DFT results

post-perovskite magnesium metagermanate, (010)-plane biaxial strain: -1% by r²SCAN -> E_strained − E_unstrained 2.876 meV/atom, ⟨σ∥⟩ (tension positive) -5.162 GPa
Ir2SbAsSe2 in P21, -1.5% strain applied along the [001] axis by r²SCAN -> E_strained − E_unstrained 3.942 meV/atom, uniaxial normal stress (compression negative) -4.489 GPa
PbBa2F6 in Immm, (010)-plane biaxial strain: -0.8% by r2SCAN+SOC -> E_strained − E_unstrained 0.757 meV/atom, ⟨σ∥⟩ (tension positive) -0.803 GPa
Al2Se5 in I4/m, (001)-plane biaxial strain: +0.5% by GGA-PBEsol -> E_strained − E_unstrained 0.117 meV/atom, ⟨σ∥⟩ (tension positive) 0.238 GPa
Ni2ZrSi2 in I4/mmm, (110) biaxial strain, ε∥ = -2.25%, ε⊥ = 0 by PET-OMat-S (machine-learned potential) -> E_strained − E_unstrained 18.12 meV/atom, ⟨σ∥⟩ (tension positive) -9.923 GPa
MoCs2O2S2 in C2/c, (001)-plane biaxial strain: -1.2% by r²SCAN -> E_strained − E_unstrained 0.843 meV/atom, ⟨σ∥⟩ (tension positive) -0.398 GPa
Al2NiMo in Fm-3m, (001) biaxial strain, ε∥ = +3%, ε⊥ = 0 by HSE03 (remark: doubtful) -> E_strained − E_unstrained 26.40 meV/atom
Ga2SSe2 in Imm2, (001)-plane biaxial strain: +1% by GGA-PBEsol -> E_strained − E_unstrained 0.900 meV/atom, ⟨σ∥⟩ (tension positive) 0.734 GPa
full-Heusler AlCo2Mn, (001)-plane biaxial strain: -0.8% by HSE (remark: doubtful) -> E_strained − E_unstrained 0.228 meV/atom, ⟨σ∥⟩ (tension positive) -0.655 GPa
CoKO2 in P4/nmm, (001) biaxial strain, ε∥ = +2%, ε⊥ = 0 by PET-OMat-S (machine-learned potential) (remark: not the ground state) -> E_strained − E_unstrained 7.227 meV/atom, ⟨σ∥⟩ (tension positive) 3.799 GPa
zirconium orthogermanate in I41/amd, (001)-plane biaxial strain: +1% by optPBE-vdW -> E_strained − E_unstrained 2.113 meV/atom, ⟨σ∥⟩ (tension positive) 3.053 GPa
Zn2HgCdTe4 in Cm, -1% strain applied along the [100] axis by r²SCAN -> E_strained − E_unstrained 0.617 meV/atom, uniaxial normal stress (compression negative) -0.621 GPa
rubidium cadmium trichloride in P63/mmc, (10-10)-plane biaxial strain: +0.75% by PET-OMat-S (machine-learned potential) -> E_strained − E_unstrained 0.312 meV/atom, ⟨σ∥⟩ (tension positive) 0.210 GPa
W2InScN6 in Pm, (100)-plane biaxial strain: -1% by vdW-DF3-opt2 -> E_strained − E_unstrained 1.976 meV/atom, ⟨σ∥⟩ (tension positive) -2.002 GPa
bismuth tungsten oxide in Aea2, -2.25% strain along the [010] axis, no transverse cell relaxation by r²SCAN -> E_strained − E_unstrained 2.432 meV/atom, uniaxial normal stress (compression negative) -2.547 GPa
BaCu2HfS4 in I222, -2.4% uniaxial strain along [100] by PET-OMat-S (machine-learned potential) -> E_strained − E_unstrained 2.578 meV/atom, uniaxial normal stress (compression negative) -1.418 GPa
Al2GeTe in I-42d, +2.25% shear strain between [100] and [001] by GGA-PBEsol -> E_strained − E_unstrained 1.533 meV/atom, σ_shear 0.822 GPa
Ga6Se5S in P3m1, +0.8% uniaxial strain along [1-100] by PET-OMAD-S+D3(BJ) (machine-learned potential) -> E_strained − E_unstrained 0.417 meV/atom, uniaxial normal stress (compression negative) 0.715 GPa
ZnHg2SeTe2 in Imm2, -3.6% strain applied along the [100] axis by Stillinger-Weber (force field) -> E_strained − E_unstrained 3.424 meV/atom, uniaxial normal stress (compression negative) -1.004 GPa
rock-salt hafnium(III) nitride in Fm-3m, (111)-plane biaxial strain: -1% by PET-OMat-S (machine-learned potential) -> E_strained − E_unstrained 2.876 meV/atom, ⟨σ∥⟩ (tension positive) -4.038 GPa
Sn4SSe3 in R-3m, -2.4% strain applied along the [1-100] axis by PET-OMAD-S (machine-learned potential) -> E_strained − E_unstrained 1.527 meV/atom, uniaxial normal stress (compression negative) -0.814 GPa
δ-Al3Pd2 in P-3m1, (11-20)-plane biaxial strain: +1% by EAM (force field) -> E_strained − E_unstrained -3.408 meV/atom, ⟨σ∥⟩ (tension positive) -2.132 GPa
Cd3BeS4 in P-43m, (001)-plane biaxial strain: +0.5% by MACE-MPA-0+D3(BJ) (machine-learned potential) -> E_strained − E_unstrained 0.203 meV/atom, ⟨σ∥⟩ (tension positive) 0.297 GPa
Pb5S4Te in R-3m, (11-20)-plane biaxial strain: +2% by r2SCAN+rVV10 -> E_strained − E_unstrained 6.817 meV/atom, ⟨σ∥⟩ (tension positive) 1.920 GPa
InGaAlP3 in P3m1, +0.5% biaxial strain in the (0001) plane by GFN1-xTB (tight binding) -> E_strained − E_unstrained 0.469 meV/atom, ⟨σ∥⟩ (tension positive) 0.650 GPa
zinc-blende CdTe in F-43m, +2% uniaxial strain along [001] by r²SCAN -> E_strained − E_unstrained 0.980 meV/atom, uniaxial normal stress (compression negative) 0.503 GPa
BeZnTe2 in Pmn21, -2.4% uniaxial strain along [001] by vdW-DF2 -> E_strained − E_unstrained 2.465 meV/atom, uniaxial normal stress (compression negative) -1.146 GPa
ε-InSe in P-6m2, +3.38% shear strain between [1-100] and [0001] by PET-OMAD-S+D3(BJ) (machine-learned potential) -> E_strained − E_unstrained 1.475 meV/atom, σ_shear 0.482 GPa
ZnWO4 in P2/c, -1% uniaxial strain along [010] by r2SCAN+SOC -> E_strained − E_unstrained 0.518 meV/atom, uniaxial normal stress (compression negative) -1.537 GPa
MgO in Fm-3m, +3.6% biaxial strain in the (110) plane, other dimensions held by GGA-PBEsol -> E_strained − E_unstrained 26.74 meV/atom, ⟨σ∥⟩ (tension positive) 12.45 GPa
germanium disulphide in I-42d, -2.4% strain applied along the [110] axis by GGA-PBEsol -> E_strained − E_unstrained 0.728 meV/atom, uniaxial normal stress (compression negative) -0.410 GPa
Zn4HgTe5 in R3m, +3% strain along the [1-100] axis, no transverse cell relaxation by GGA-PBEsol -> E_strained − E_unstrained 6.284 meV/atom, uniaxial normal stress (compression negative) 2.254 GPa